transition-state theory on r2SCAN+rVV10 run on bare tungsten(110), MoOCl4 adsorbed on a full inhibitor layer of butanethiol (bound by BuSH → C4H9S* + ½ H2; 6.1 per nm²), less one molecule per cell,, surface cell area 1.48 nm², p = 10 Pa (remark: not checked against measurements; the reference layer relaxed to a lower form; with estimated vibrations) finished: log10 of the equilibrium site occupancy (fraction of sites) by the intact molecule at 400 °C, neglecting reactions = 0.0
r2SCAN+rVV10 run on bare platinum(111), reaction Ru(tmm)(CO)3 → C7H5O3Ru* + H* (by C-H scission; Ru(tmm)(CO)3 = tricarbonyl(trimethylenemethane)ruthenium) at a full inhibitor layer of pyridine (bound by pyridine → C5H4N* + ½ H2; 4.2 per nm²), cell footprint 1.67 nm² (remark: the inhibitors move aside, over an unknown barrier) finished: transition-state Bader charge of the reacting C atom = -0.15 e, transition-state Bader charge of the reacting H atom = 0.03 e
rev-vdW-DF2//r2SCAN+rVV10 run on bare ruthenium(0001), reaction C3H7O* + H2 → iPrOH + H* at a full inhibitor layer of isopropanol (bound by iPrOH → C3H7O* + ½ H2; 3.8 per nm²), cell footprint 1.57 nm² (remark: r2SCAN+rVV10 missed its lab check on layers' densities and losses; a lower path may exist) finished: transition-state level, with the zero of energy at the separated reactants = 0.29 eV
ωB97M-V//r2SCAN+rVV10 run on a-Al2O3 (7.2 OH/nm²), reaction O-H* + MoO2Cl2 → O-MoO2Cl* + HCl at a full inhibitor layer of (dimethylamino)dimethyl(octyl)silane (bound by SiMe2(nOct)(NMe2) + H* → SiC10H23* + C2H7N; 2.7 per nm²), cell footprint 1.11 nm² (remark: not checked against measurements; an unconfirmed saddle; one patch of a glass that a learned potential made; the slab has a lower form) finished: transition-state level, with the zero of energy at the separated reactants = 0.63 eV, ΔE‡ (from the adsorbed state) = 1.29 eV
r2SCAN+rVV10 run on (110) face of silicon in which every outermost atom carries one hydrogen atom, bis(cyclopentadienyl)ruthenium adsorbed, cell footprint 1.25 nm² finished: adsorption-induced dipole moment per cell, positive if its positive end points away from the surface = 0.07 e Å, ZPVE contribution to the adsorption energy = 0.01 eV, harmonic adsorption entropy at 250 °C and 1 bar = -155 J/(mol K)
transition-state theory on optB88-vdW//r2SCAN+rVV10 run on bare copper(111), H2O adsorbed on a full inhibitor layer of octylphosphonic acid (bound by OctPO3H2 → PC8H18O3* + ½ H2; 5.4 per nm²), surface cell area 1.48 nm², p = 10 Pa (remark: r2SCAN+rVV10 missed its lab check on layers' densities and losses; includes a rearrangement of the surface) finished: log10 of the equilibrium site occupancy (fraction of sites) by the intact molecule at 250 °C, neglecting reactions = -12.4
transition-state theory on rev-vdW-DF2//r2SCAN+rVV10 run on θ-phase TaN(0001) capped by one monolayer of NH in the next N positions, reaction Mo(CO)6 → Mo(CO)5* + CO, surface cell area 0.89 nm², p = 10 Pa (remark: this method missed its lab check on sticking probabilities; a product has no bond to the surface, and might desorb; a structure isn't fully relaxed; its electronic state is in doubt) finished: log10 of the net rate per site in s⁻¹ at 150 °C, ignoring competing reactions = -11.5, log10 of the net rate per site in s⁻¹ at 250 °C, ignoring competing reactions = -9.0, log10 of the net rate per site in s⁻¹ at 350 °C, ignoring competing reactions = -7.4, log10 of the net rate per site in s⁻¹ at 450 °C, ignoring competing reactions = -6.1
transition-state theory on ωB97M-V//r2SCAN+rVV10 run on a-SiO2 (4.1 OH/nm²), reaction O-H* + Ru(EtCp)2 → O-Ru(EtCp)* + EtCpH (Ru(EtCp)2 = bis(ethylcyclopentadienyl)ruthenium) at a full inhibitor layer of phenylphosphonic acid (bound by PhPO3H2 + OH* → PC6H6O3* + H2O; 3.4 per nm²), less one molecule per cell,, surface cell area 1.45 nm², p = 10 Pa (remark: not checked against measurements; from a constrained structure, not a true saddle; one patch of a glass that a learned potential made; the slab has a lower form; with estimated vibrations) finished: Arrhenius activation energy of the reaction from the adsorbed state at 250 °C = 2.46 eV, log10 of the rate constant from the adsorbed state in s⁻¹ at 250 °C = -12.6, log10 of the reaction probability at 250 °C = -23.5
HSE06-D3(BJ)//r2SCAN+rVV10 run on amorphous MoO3 with 4.1 OH per nm² (a model of molybdenum's native oxide), reaction Ru(EtCp)2 → C14H17Ru* + H* (by C-H scission; Ru(EtCp)2 = bis(ethylcyclopentadienyl)ruthenium) at a full inhibitor layer of butylphosphonic acid (bound by BuPO3H2 + OH* → PC4H10O3* + H2O; 3.4 per nm²), less one molecule per cell,, 1.46 nm² cell (remark: not checked against measurements; its electronic state is in doubt; may be too low, as electrons probably enter the slab's coarsely sampled conduction band; one patch of a glass that a learned potential made; the reference layer relaxed to a lower form) finished: reaction energy to the adsorbed products, relative to the separated reactants = -0.17 eV
transition-state theory on optB88-vdW//r2SCAN+rVV10 run on (110)-oriented Mo with a (2×1) superstructure of O in threefold hollows (one O per two surface Mo atoms), reaction Ru(EtCp)2 → C14H17Ru* + H* (by C-H scission, with the H going to the surface's O; Ru(EtCp)2 = bis(ethylcyclopentadienyl)ruthenium), surface cell area 1.12 nm², p = 10 Pa (remark: r2SCAN+rVV10 missed its lab check on sticking probabilities; crowded by its periodic images; with estimated vibrations) finished: log10 of the rate constant from the adsorbed state in s⁻¹ at 250 °C = 8.0
optB88-vdW//r2SCAN+rVV10 run on aminated (001) surface of monoclinic HfO2 with bridging NH2 and OH densities of 3.8 and 3.8 nm⁻², respectively, reaction N-H* + MoO2Cl2 → N-MoO2Cl* + HCl, cell footprint 1.06 nm² (remark: not checked against measurements; the slab has a lower form) finished: reaction energy to the adsorbed products, relative to the separated reactants = -1.01 eV, energy of the separated products relative to the separated reactants = -0.42 eV, gaseous product desorption energy = 0.59 eV
r2SCAN+rVV10 run on bare Rh(111), reaction RuO4 → RuO3* + O*, 0.99 nm² cell (remark: r2SCAN+rVV10's magnetism here may be an artefact) finished: transition-state Bader charge of the reacting Ru atom = 1.51 e, transition-state Bader charge of the reacting O atom = -0.86 e
transition-state theory on r2SCAN+rVV10 run on Si-OH/Ge-H-terminated Si0.5Ge0.5(100), every dimer having OH on its Si and H on its Ge, on alternate sides of the row, reaction O-[C3H9Si]* + HfCl4 → O-HfCl3* + [C3H9Si]Cl at a full inhibitor layer of (dimethylamino)trimethylsilane (bound by SiMe3(NMe2) + H* → SiC3H9* + C2H7N; 3.3 per nm²), less one molecule per cell,, surface cell area 1.22 nm², p = 10 Pa (remark: not checked against measurements; one random arrangement of the alloy; with estimated vibrations) finished: log10 of the first-order pre-exponential factor for reaction of the adsorbed species in s⁻¹ at 250 °C = 13.1, log10 of the rate constant from the adsorbed state in s⁻¹ at 250 °C = -9.3
optB88-vdW//r2SCAN+rVV10 run on hydroxylated rutile SnO2(110) with terminal and bridging OH at 4.7 and 4.7 per nm² respectively, reaction O-[C3H9Si]* + Ru(EtCp)2 → O-Ru(EtCp)* + [C3H9Si]EtCp (Ru(EtCp)2 = bis(ethylcyclopentadienyl)ruthenium) at a full inhibitor layer of (dimethylamino)trimethylsilane (bound by SiMe3(NMe2) + H* → SiC3H9* + C2H7N; 2.3 per nm²), cell footprint 1.29 nm² (remark: not checked against measurements; from a constrained structure, not a true saddle; sensitive to the slab's thickness) finished: transition-state level, with the zero of energy at the separated reactants = 4.92 eV, ΔE‡ (from the adsorbed state) = 5.61 eV
optB88-vdW//r2SCAN+rVV10 run on clean TiN(100), MoCl5 adsorbed on a full inhibitor layer of octylphosphonic acid (bound by OctPO3H2 → PC8H18O3* + ½ H2; 5.0 per nm²), less one molecule per cell,, cell footprint 1.78 nm² (remark: not checked against measurements; the adsorbed precursor is ionized, so this holds only at about one per cell) finished: non-dissociative adsorption energy (negative if bound) = -1.62 eV
transition-state theory on rev-vdW-DF2//r2SCAN+rVV10 (no better than guessing on published processes) run on Si(100)-(2×1), with one NH2 and one H on each dimer, and every NH2 on the same side of the row versus amorphous HfO2 with 6.7 OH per nm², initial uptake of MoO2Cl2 with no inhibitor, precursor gas at 10 Pa (remark: this method missed its lab check on sticking probabilities; first steps on ideal surfaces, not a film's selectivity; one patch of a glass that a learned potential made; this approach missed its lab check on selectivity) finished: log10 of the uptake rate on nitrided Si over that on HfO2 at 250 °C = -1.4, log10 of the uptake rate on nitrided Si over that on HfO2 at 400 °C = -1.8, log10 of the uptake rate on nitrided Si over that on HfO2 at 550 °C = -2.1